{"compound": "monoclinic C12H13NOS", "space_group": "#4", "method": "r2SCAN+rVV10", "average atomic basin volume of carbon from Bader analysis [Å^3]": 9.5, "average atomic basin volume of hydrogen from Bader analysis [Å^3]": 6.4, "average atomic basin volume of oxygen from Bader analysis [Å^3]": 17.6, "average atomic basin volume of nitrogen from Bader analysis [Å^3]": 10.7, "average atomic basin volume of sulfur from Bader analysis [Å^3]": 31.8}
{"compound": "layered LiFeO2", "space_group": "R-3m", "method": "r2SCAN+U", "average atomic basin volume of lithium from Bader analysis [Å^3]": 3.0, "average atomic basin volume of iron from Bader analysis [Å^3]": 7.4, "average atomic basin volume of oxygen from Bader analysis [Å^3]": 13.1}
{"compound": "orthorhombic BiLa4NSe2", "space_group": "#63", "method": "r2SCAN+rVV10", "average atomic basin volume of lanthanum from Bader analysis [Å^3]": 24.4, "average atomic basin volume of bismuth from Bader analysis [Å^3]": 50.2, "average atomic basin volume of nitrogen from Bader analysis [Å^3]": 16.7, "average atomic basin volume of selenium from Bader analysis [Å^3]": 33.9}
{"compound": "triclinic C12H12N2O2S", "space_group": "#2", "method": "r2SCAN+rVV10", "average atomic basin volume of carbon from Bader analysis [Å^3]": 8.9, "average atomic basin volume of hydrogen from Bader analysis [Å^3]": 6.0, "average atomic basin volume of oxygen from Bader analysis [Å^3]": 17.4, "average atomic basin volume of nitrogen from Bader analysis [Å^3]": 13.1, "average atomic basin volume of sulfur from Bader analysis [Å^3]": 28.9}
{"compound": "ErPdAs", "space_group": "Pnma", "method": "r²SCAN", "average atomic basin volume of erbium from Bader analysis [Å^3]": 15.2, "average atomic basin volume of palladium from Bader analysis [Å^3]": 19.2, "average atomic basin volume of arsenic from Bader analysis [Å^3]": 21.8}
{"compound": "C14H6AgN7O3", "space_group": "Cm", "method": "r2SCAN+rVV10", "average atomic basin volume of silver from Bader analysis [Å^3]": 20.8, "average atomic basin volume of carbon from Bader analysis [Å^3]": 9.8, "average atomic basin volume of oxygen from Bader analysis [Å^3]": 15.9, "average atomic basin volume of nitrogen from Bader analysis [Å^3]": 17.4, "average atomic basin volume of hydrogen from Bader analysis [Å^3]": 5.4}
{"compound": "K2CdGe2O6", "space_group": "C2221", "method": "r²SCAN", "average atomic basin volume of potassium from Bader analysis [Å^3]": 21.0, "average atomic basin volume of cadmium from Bader analysis [Å^3]": 18.4, "average atomic basin volume of germanium from Bader analysis [Å^3]": 8.0, "average atomic basin volume of oxygen from Bader analysis [Å^3]": 17.8}
{"compound": "rhombohedral AuNa3Te2", "space_group": "#167", "method": "r2SCAN+rVV10", "average atomic basin volume of sodium from Bader analysis [Å^3]": 10.7, "average atomic basin volume of gold from Bader analysis [Å^3]": 39.6, "average atomic basin volume of tellurium from Bader analysis [Å^3]": 55.4}
{"compound": "hexagonal ZnZr5Si3", "space_group": "#193", "method": "r²SCAN", "average atomic basin volume of zirconium from Bader analysis [Å^3]": 15.4, "average atomic basin volume of zinc from Bader analysis [Å^3]": 17.3, "average atomic basin volume of silicon from Bader analysis [Å^3]": 23.7}
{"compound": "monoclinic Pt2NiMg8", "space_group": "#12", "method": "r²SCAN", "average atomic basin volume of magnesium from Bader analysis [Å^3]": 7.2, "average atomic basin volume of nickel from Bader analysis [Å^3]": 46.4, "average atomic basin volume of platinum from Bader analysis [Å^3]": 47.7}
{"compound": "rhombohedral AgSnSe2 (silver tin diselenide)", "space_group": "#166", "method": "r²SCAN", "average atomic basin volume of silver from Bader analysis [Å^3]": 19.1, "average atomic basin volume of tin from Bader analysis [Å^3]": 20.3, "average atomic basin volume of selenium from Bader analysis [Å^3]": 26.4}
{"compound": "monoclinic UAg2Cs2Te4", "space_group": "#12", "method": "r2SCAN+rVV10", "average atomic basin volume of cesium from Bader analysis [Å^3]": 38.7, "average atomic basin volume of silver from Bader analysis [Å^3]": 22.3, "average atomic basin volume of uranium from Bader analysis [Å^3]": 22.8, "average atomic basin volume of tellurium from Bader analysis [Å^3]": 42.6}
{"compound": "tetragonal AgBaTe2", "space_group": "#129", "method": "r2SCAN+rVV10", "average atomic basin volume of silver from Bader analysis [Å^3]": 21.9, "average atomic basin volume of barium from Bader analysis [Å^3]": 27.3, "average atomic basin volume of tellurium from Bader analysis [Å^3]": 37.7}
{"compound": "monoclinic Cs5BrF4", "space_group": "#12", "method": "r2SCAN+rVV10", "average atomic basin volume of cesium from Bader analysis [Å^3]": 36.4, "average atomic basin volume of bromine from Bader analysis [Å^3]": 43.5, "average atomic basin volume of fluorine from Bader analysis [Å^3]": 18.7}
{"compound": "MgNi3P2", "space_group": "C2/m", "method": "r²SCAN", "average atomic basin volume of magnesium from Bader analysis [Å^3]": 5.6, "average atomic basin volume of nickel from Bader analysis [Å^3]": 11.8, "average atomic basin volume of phosphorus from Bader analysis [Å^3]": 17.0}
{"compound": "cubic ordered Nb3In0.5Al0.5", "space_group": "#200", "method": "r²SCAN", "average atomic basin volume of niobium from Bader analysis [Å^3]": 18.1, "average atomic basin volume of indium from Bader analysis [Å^3]": 20.8, "average atomic basin volume of aluminum from Bader analysis [Å^3]": 14.8}
{"compound": "triclinic Mg5I2O12", "space_group": "#1", "method": "r²SCAN", "average atomic basin volume of magnesium from Bader analysis [Å^3]": 4.8, "average atomic basin volume of iodine from Bader analysis [Å^3]": 8.2, "average atomic basin volume of oxygen from Bader analysis [Å^3]": 13.6}
{"compound": "hexagonal Zn3Ni", "space_group": "#194", "method": "r²SCAN", "average atomic basin volume of nickel from Bader analysis [Å^3]": 12.9, "average atomic basin volume of zinc from Bader analysis [Å^3]": 12.5}
{"compound": "BaAg4Ga2", "space_group": "Cmmm", "method": "r²SCAN", "average atomic basin volume of barium from Bader analysis [Å^3]": 26.6, "average atomic basin volume of silver from Bader analysis [Å^3]": 21.1, "average atomic basin volume of gallium from Bader analysis [Å^3]": 20.5}
{"compound": "Pd5Cu6Zn", "space_group": "Immm", "method": "r²SCAN", "average atomic basin volume of palladium from Bader analysis [Å^3]": 15.7, "average atomic basin volume of copper from Bader analysis [Å^3]": 11.3, "average atomic basin volume of zinc from Bader analysis [Å^3]": 11.5}
{"compound": "tetragonal Zn3Pt4ScLa2", "space_group": "#115", "method": "r²SCAN", "average atomic basin volume of lanthanum from Bader analysis [Å^3]": 21.5, "average atomic basin volume of scandium from Bader analysis [Å^3]": 11.3, "average atomic basin volume of platinum from Bader analysis [Å^3]": 25.4, "average atomic basin volume of zinc from Bader analysis [Å^3]": 14.3}
{"compound": "trigonal MgBi4Te7", "space_group": "#164", "method": "r2SCAN+rVV10", "average atomic basin volume of bismuth from Bader analysis [Å^3]": 27.0, "average atomic basin volume of magnesium from Bader analysis [Å^3]": 7.1, "average atomic basin volume of tellurium from Bader analysis [Å^3]": 41.1}
{"compound": "Ra2CeNbO6", "space_group": "C2/m", "method": "r2SCAN+U", "average atomic basin volume of radium from Bader analysis [Å^3]": 26.6, "average atomic basin volume of cerium from Bader analysis [Å^3]": 16.9, "average atomic basin volume of niobium from Bader analysis [Å^3]": 8.9, "average atomic basin volume of oxygen from Bader analysis [Å^3]": 14.4}
{"compound": "tetragonal GaAuCd2Te4", "space_group": "#121", "method": "r2SCAN+rVV10", "average atomic basin volume of gold from Bader analysis [Å^3]": 29.9, "average atomic basin volume of cadmium from Bader analysis [Å^3]": 24.2, "average atomic basin volume of gallium from Bader analysis [Å^3]": 18.3, "average atomic basin volume of tellurium from Bader analysis [Å^3]": 39.7}
{"compound": "monoclinic PaSbS4", "space_group": "#12", "method": "r2SCAN+rVV10", "average atomic basin volume of protactinium from Bader analysis [Å^3]": 19.0, "average atomic basin volume of antimony from Bader analysis [Å^3]": 20.4, "average atomic basin volume of sulfur from Bader analysis [Å^3]": 29.9}
{"compound": "Y2Zn2Ga3", "space_group": "Cmcm", "method": "r²SCAN", "average atomic basin volume of yttrium from Bader analysis [Å^3]": 16.5, "average atomic basin volume of zinc from Bader analysis [Å^3]": 17.4, "average atomic basin volume of gallium from Bader analysis [Å^3]": 22.5}
{"compound": "orthorhombic Sn2AlInSr3", "space_group": "#44", "method": "r²SCAN", "average atomic basin volume of strontium from Bader analysis [Å^3]": 22.7, "average atomic basin volume of indium from Bader analysis [Å^3]": 37.9, "average atomic basin volume of aluminum from Bader analysis [Å^3]": 23.0, "average atomic basin volume of tin from Bader analysis [Å^3]": 50.9}
{"compound": "monoclinic CuGa2Se4O12", "space_group": "#14", "method": "r2SCAN+U+rVV10", "average atomic basin volume of copper from Bader analysis [Å^3]": 10.2, "average atomic basin volume of gallium from Bader analysis [Å^3]": 7.0, "average atomic basin volume of selenium from Bader analysis [Å^3]": 15.9, "average atomic basin volume of oxygen from Bader analysis [Å^3]": 14.0}
{"compound": "orthorhombic Zn3Hf", "space_group": "#63", "method": "r²SCAN", "average atomic basin volume of hafnium from Bader analysis [Å^3]": 15.1, "average atomic basin volume of zinc from Bader analysis [Å^3]": 15.9}
{"compound": "tetragonal Zn4PdTi3", "space_group": "#123", "method": "r²SCAN", "average atomic basin volume of titanium from Bader analysis [Å^3]": 12.1, "average atomic basin volume of palladium from Bader analysis [Å^3]": 17.4, "average atomic basin volume of zinc from Bader analysis [Å^3]": 16.6}
{"compound": "rhombohedral Zn3Ni4", "space_group": "#148", "method": "r²SCAN", "average atomic basin volume of nickel from Bader analysis [Å^3]": 11.7, "average atomic basin volume of zinc from Bader analysis [Å^3]": 10.9}
{"compound": "Nb6RhPt5", "space_group": "Immm", "method": "r²SCAN", "average atomic basin volume of niobium from Bader analysis [Å^3]": 13.3, "average atomic basin volume of rhodium from Bader analysis [Å^3]": 16.9, "average atomic basin volume of platinum from Bader analysis [Å^3]": 19.2}